Calculated properties

DFT (r2SCAN) run on Zr2Mn3Fe in C2 finished: nearest-neighbour Mn–Mn distance = 2.50 Å, distance between the nearest manganese and iron atoms = 2.53 Å, distance between the nearest zirconium and iron atoms = 2.87 Å
DFT (r2SCAN) run on Sn4Cu4Ca3 in No. 71 finished: imaginary part of the interband dielectric function at 0.5 eV = 47, imaginary part of the interband dielectric function at 0.75 eV = 40, imaginary part of the interband dielectric function at 1 eV = 25, imaginary part of the interband dielectric function at 1.25 eV = 14, imaginary part of the interband dielectric function at 1.5 eV = 13, imaginary part of the interband dielectric function at 2 eV = 14
r2SCAN+rVV10 run on InZnSbF6 in No. 143 finished: Sb 5s orbital occupancy per atom = 1.7, barycentre of the filled part of the Sb 5s band referenced to the valence band edge E_v = -7.11 eV, Sb 5p orbital occupancy per atom = 1.2, barycentre of the filled part of the Sb 5p band referenced to the valence band edge E_v = -5.75 eV, F 2p orbital occupancy per atom = 5.6, barycentre of the filled part of the F 2p band referenced to the valence band edge E_v = -5.10 eV
DFT (r2SCAN) run on NpNa2KF6 in No. 146 finished: E above hull = 69 meV atom⁻¹, cohesive energy = 4.65 eV/atom, volumetric mass density = 4.51 g/cm^3, formation energy per atom including spin-orbit coupling = -3.363 eV/atom
DFT (r2SCAN) run on InSr2Ge in No. 38 finished: principal EFG component V_zz at the In site = -5.26 ×10²¹ V/m², η_Q(In) = 0.21, In NQCC (absolute value) = 98.3 MHz, highest ν_NQR(In) = 16.3 MHz, principal EFG component V_zz at the Ge site = -4.78 ×10²¹ V/m², η_Q(Ge) = 0.75
r2SCAN+U run on CeLa3O4Cl4 in No. 25 finished: V/N = 19.5 Å³ per atom
hybrid DFT (HSE06) run on UNBr (uranium nitride bromide) in No. 166 finished: theoretical VBM–CBM gap = 1.16 eV
DFT (r2SCAN) run on Co3Ti2Y in No. 123 finished: V/N = 15.1 Å³ per atom